crystal  symmetry  functional  result
CdBeSe2  I-42d  at 0 K, r2SCAN  largest clamped electro-optic coefficient 2.44 pm/V; maximum clamped EO figure of merit n³r/εr (εr in the field direction) 4.11 pm/V; constant-strain EO figure of merit n³r in the most favorable direction 38.42 pm/V
Na5Nd4Ge4O16F  I-4  at 0 K, r2SCAN+rVV10  largest clamped electro-optic coefficient 0.58 pm/V; constant-strain EO figure of merit n³r in the most favorable direction 3.26 pm/V; constant-strain n³r normalised by the permittivity along the field for the most favourable direction 0.23 pm/V
Ag2SiO3  Cmc2_1  at 0 K, r2SCAN  largest clamped electro-optic coefficient 5.59 pm/V; highest clamped EO figure of merit n³r 49.9 pm/V; constant-strain n³r normalised by the permittivity along the field for the most favourable direction 2.95 pm/V
Sr14Sn3As12  R3  at 0 K, r2SCAN+rVV10  largest clamped electro-optic coefficient 2.57 pm/V; highest clamped EO figure of merit n³r 75.1 pm/V; constant-strain n³r normalised by the permittivity along the field for the most favourable direction 3.84 pm/V
Cs2Te3  Cmc2_1  at 0 K, r2SCAN  largest clamped electro-optic coefficient 55.99 pm/V; maximum clamped EO figure of merit n³r/εr (εr in the field direction) 111.21 pm/V; constant-strain EO figure of merit n³r in the most favorable direction 1178.7 pm/V
Ga2TeSe2  I4_1md  at 0 K, r2SCAN  largest clamped electro-optic coefficient 1.78 pm/V; maximum clamped EO figure of merit n³r/εr (εr in the field direction) 3.35 pm/V; constant-strain EO figure of merit n³r in the most favorable direction 25.7 pm/V
zinc-blende InP  F-43m  at 0 K, r2SCAN+rVV10  largest clamped electro-optic coefficient 2.79 pm/V; highest clamped EO figure of merit n³r 83.3 pm/V; constant-strain n³r normalised by the permittivity along the field for the most favourable direction 6.66 pm/V
Ga2Te3  Cc  at 0 K, r2SCAN  largest clamped electro-optic coefficient 14.64 pm/V; maximum clamped EO figure of merit n³r/εr (εr in the field direction) 32.34 pm/V; constant-strain EO figure of merit n³r in the most favorable direction 475.6 pm/V